{"compound": "HfSi8Zr3", "space_group": "Cm", "method": "WC", "remark": "doubtful: it includes the strain energy of another functional's geometry", "ΔHf [eV per atom]": -0.71}
{"compound": "Au2GeO3", "space_group": "Cc", "method": "MACE-MPA-0 (machine-learned potential)", "remark": "doubtful: it relaxed to a cell whose proportions differ from the given one's by over 8%", "ΔHf [eV per atom]": -0.73}
{"compound": "Fe3NiPt2", "space_group": "P4/mmm", "method": "DFT (PBEsol)", "ΔHf [eV per atom]": -0.12}
{"compound": "Ti2W2C3", "space_group": "C2/m", "method": "MACE-MPA-0 (machine-learned potential)", "ΔHf [eV per atom]": -0.56}
{"compound": "Mo4Pt4Ru4Ta3W", "space_group": "Immm", "method": "DFT (PBEsol)", "ΔHf [eV per atom]": -0.33}
{"compound": "PtSr3", "space_group": "P6_322", "method": "SevenNet-l3i5 (machine-learned potential)", "ΔHf [eV per atom]": -0.54}
{"compound": "Zr3RhCu2Al3", "space_group": "P-62m", "method": "BLYP", "remark": "doubtful: it includes the strain energy of another functional's geometry", "ΔHf [eV per atom]": -0.58}
{"compound": "GeS2", "space_group": "Pc", "method": "DFT (PBEsol)", "ΔHf [eV per atom]": -0.35, "expt.": "GeS2 (phase not stated): formation enthalpy -125.4 kJ/mol (298 K)"}
{"compound": "LaRh6Sn4", "space_group": "P-6m2", "method": "optB88-vdW", "remark": "doubtful: it includes the strain energy of another functional's geometry", "ΔHf [eV per atom]": -0.55}
{"compound": "SbSc2Se", "space_group": "R-3m", "method": "MACE-MPA-0 (machine-learned potential)", "ΔHf [eV per atom]": -1.27}
{"compound": "C3Ge5", "space_group": "I-42m", "method": "PET-OMAD-S+D3(BJ) (machine-learned potential)", "ΔHf [eV per atom]": 0.47}
{"compound": "F9Pd2Pt", "space_group": "P321", "method": "PET-MAD-S 1.6 (machine-learned potential)", "ΔHf [eV per atom]": -1.37}
{"compound": "Te6Zr5", "space_group": "P-3m1", "method": "rev-vdW-DF2", "remark": "doubtful: it includes the strain energy of another functional's geometry", "ΔHf [eV per atom]": -0.89}
{"compound": "GeNi4Si5Sn2Sr4", "space_group": "Cm", "method": "DFT (PBEsol)", "ΔHf [eV per atom]": -0.54}
{"compound": "Ni2W", "space_group": "P6/mmm", "method": "AM05", "ΔHf [eV per atom]": -0.07}
{"compound": "Ag3As2K3", "space_group": "R-3m", "method": "HSE06 hybrid DFT", "ΔHf [eV per atom]": -0.42}
{"compound": "Ir5Mo", "space_group": "C2/m", "method": "DFT (PBEsol)", "ΔHf [eV per atom]": -0.19}
{"compound": "At4MgSn", "space_group": "C2/m", "method": "r²SCAN+D3(BJ)", "ΔHf [eV per atom]": -0.93}
{"compound": "Al4As4K3O2Rb", "space_group": "P1", "method": "PBEsol+D3(BJ)", "remark": "doubtful: it includes the strain energy of another functional's geometry", "ΔHf [eV per atom]": -1.20}
{"compound": "Cu3MgO4", "space_group": "Pm-3m", "method": "RPA@r²SCAN", "ΔHf [eV per atom]": -1.17}
{"compound": "NPdTi2", "space_group": "P6_3/mmc", "method": "HSE06 hybrid DFT", "remark": "doubtful: it includes the strain energy of another functional's geometry", "ΔHf [eV per atom]": -1.25}
{"compound": "Sc2Te3", "space_group": "R-3c", "method": "SCAN+rVV10", "remark": "doubtful: it includes the strain energy of another functional's geometry", "ΔHf [eV per atom]": -1.32}
{"compound": "IrPt8", "space_group": "I4/mmm", "method": "OFR2", "remark": "doubtful: it includes the strain energy of another functional's geometry", "ΔHf [eV per atom]": 0.04}
{"compound": "IrRu3", "space_group": "Imm2", "method": "PET-OMAD-S (machine-learned potential)", "ΔHf [eV per atom]": -0.03}
{"compound": "GaIn3Se4", "system": "two-dimensional (2D) nanosheet", "method": "SCAN", "remark": "doubtful: it includes the strain energy of another functional's geometry", "ΔHf [eV per atom]": -0.61}
{"compound": "SnPtSSe3", "space_group": "Cm", "system": "sheet, 1 layer", "method": "r²SCAN+D3(BJ)", "ΔHf [eV per atom]": -0.40}
{"compound": "As2CuNb6", "space_group": "P-62m", "method": "MS-PBEl", "ΔHf [eV per atom]": -0.32}
{"compound": "Sc3Pt2Ag3", "space_group": "P-62m", "method": "HSE06 hybrid DFT", "ΔHf [eV per atom]": -0.80}
{"compound": "Br6CdInRb", "space_group": "P312", "method": "HSE06 hybrid DFT", "ΔHf [eV per atom]": -1.26}
{"compound": "HfO8SiTiZr", "space_group": "I-4", "method": "r2SCAN meta-GGA", "remark": "doubtful: it includes the strain energy of another functional's geometry", "ΔHf [eV per atom]": -3.51}
{"compound": "Mn5Nb6Ru", "space_group": "Immm", "method": "r2SCAN meta-GGA", "ΔHf [eV per atom]": -0.05}
{"compound": "kusachiite (Bi2CuO4)", "method": "BEEF-vdW", "remark": "not the ground state; doubtful: it includes the strain energy of another functional's geometry", "ΔHf [eV per atom]": -1.08}